Computed values

Task: estimate the r²SCAN+rVV10//rev-vdW-DF2 result for the reaction Ru(C2H5)Cp(CO)2* → Ru(CH3CH)Cp(CO)2* + H* on Ru(10-15) precovered with 8.9 CO per nm² (1.69 nm² cell) (remark: the same calculation in rev-vdW-DF2 missed its lab check on clean surfaces' barriers; it binds differently on the clean surface; the top lies below the separated reactants or products).
Answer: E$_{TS}$(covered) − E$_{TS}$(clean), both relative to the gas phase 0.28 eV